{"compound": "Zn₄MgS₄Se", "space_group": "#160", "method": "r2SCAN", "unit cell dimension a [Å]": 3.886, "cell parameter along the c axis [Å]": 47.68}
{"compound": "Ga₅CoY", "space_group": "#123", "system": "Ni-for-Co substitution, 1/4 substitution", "method": "MACE-MPA-0 (machine-learned potential)", "ΔE_sub [eV]": -0.04}
{"compound": "PtHfSi(110) surface", "space_group": "#62", "system": "8.3 Å slab", "method": "PBE", "work function [eV]": 4.16}
{"compound": "YScAlInN4", "space_group": "Pmm2", "method": "PBEsol", "largest normal-mode wavenumber at the simulation cell's Brillouin-zone center [cm^-1]": 619.3}
{"compound": "ordered Sn₀.₅Si₀.₅O₂", "space_group": "#5", "method": "PBEsol", "bulk elastic modulus [GPa]": 22}
{"compound": "rock salt CdS(110) surface", "space_group": "#225", "system": "5.7 Å slab", "method": "PBE", "calculated band gap E_g [eV]": 0.00, "experiment": "bulk CdS (wurtzite, P63mc): band gap = 2.5 eV"}
{"compound": "PtCu3", "space_group": "C2/m", "system": "(010) surface, 4.1 Å film", "method": "PET-MAD-S 1.6 (machine-learned potential)", "surface energy per unit area [J/m2]": 1.97}
{"compound": "ordered In₀.₅Ga₀.₅S", "space_group": "#186", "method": "PBE+D3(BJ)", "directional harmonic mean hole mass ⟨1/m_h*⟩⁻¹ [m_0]": 0.309}
{"compound": "VTaCN", "space_group": "#8", "method": "PBE", "crystallographic density D_x [g/cm^3]": 10.51, "mean nearest-neighbor separation [Å]": 2.147, "unit cell dimension a [Å]": 5.841, "b [Å]": 5.573, "cell parameter along the c axis [Å]": 5.796, "β (conventional cell) [°]": 120.2}
{"compound": "WSSe", "space_group": "#164", "system": "atomically thin sheet, 4-layer stack", "method": "PBE+D3(BJ)", "CBM depth below vacuum [eV]": 3.59}
{"compound": "CoNi2Si6", "space_group": "I4/mmm", "system": "(100) surface, 5.7 Å film", "method": "PBEsol", "work function [eV]": 5.04}
{"compound": "orthorhombic CuSrO₂", "method": "PBE", "ΔH_f [eV/atom]": -1.72}